Simulation summary

Q: What does a fit to the RPA's screening (on r2SCAN's bands) give for Ga6S7 (P3m1, No. 156)?
A: The screening parameter μ is 1.21 Å⁻¹.

Q: What does a fit to the RPA's screening (on r2SCAN's bands) give for LiBaSb (P-6m2, No. 187)?
A: The screening parameter μ is 1.11 Å⁻¹.

Task: estimate the a fit to the RPA's screening (on r2SCAN's bands) result for Rb2H2TeSe (Pmc2_1, No. 26).
Answer: screening parameter μ 1.14 Å⁻¹

Q: What does a fit to the RPA's screening (on r2SCAN's bands) give for Na2CdZnP2 (Pmmn, No. 59)?
A: The screening parameter μ is 1.14 Å⁻¹.

Task: estimate the a fit to the RPA's screening (on r2SCAN's bands) result for K2NaInP2 (Ibam).
Answer: screening parameter μ 1.13 Å⁻¹

Q: What does a fit to the RPA's screening (on r2SCAN's bands) give for Ag2SiP2 (I-42d, No. 122)?
A: The screening parameter μ is 1.32 Å⁻¹.

Task: estimate the a fit to the RPA's screening (on r2SCAN's bands) result for NaSH (P6_3mc, No. 186).
Answer: screening parameter μ 1.11 Å⁻¹

Task: estimate the a fit to the RPA's screening (on r2SCAN's bands) result for Mg2SnCl6 (P-31m).
Answer: screening parameter μ 1.24 Å⁻¹

Task: estimate the a fit to the RPA's screening (on r2SCAN's bands) result for CaPtH6 (F-43m, No. 216).
Answer: screening parameter μ 1.25 Å⁻¹

Q: What does a fit to the RPA's screening (on r2SCAN's bands) give for LiCa2CuP2 (Pnma)?
A: The screening parameter μ is 1.25 Å⁻¹.

Q: What does a fit to the RPA's screening (on r2SCAN's bands) give for rock-salt NaH?
A: The screening parameter μ is 1.10 Å⁻¹.

Q: What does a fit to the RPA's screening (on r2SCAN's bands) give for Ruddlesden–Popper Cs2PbI2Cl2?
A: The screening parameter μ is 1.12 Å⁻¹.